Simulation summary

TaVSn$_{2}$ (Imm2, #44) | WC | density of states within about 0.4 eV of the Fermi level: 0.690 states/eV per atom
Hf$_{5}$ZrGa$_{3}$O$_{3}$ (Cm, #8) | PBEsol | density of states within about 0.4 eV of the Fermi level: 0.617 states/eV per atom | highest zone-centre vibration of the computed cell: 460.1 cm⁻¹ | energy of mixing from Hf2GaO and Zr2GaO in the R3m structure: -2.095 meV/atom
LaC$_{2}$ (Fmmm, #69) | r2SCAN | density of states within about 0.4 eV of the Fermi level: 0.333 states/eV per atom | highest zone-centre vibration of the computed cell: 1688 cm⁻¹
ScNi$_{6}$P$_{4}$ (P$\bar{6}$m2, #187) | rVV10 | density of states within about 0.4 eV of the Fermi level: 0.591 states/eV per atom